First-principles data

PET-OMAD-S (machine-learned potential) gives In6PSb5 (P-3m1) a compression modulus of 55 GPa.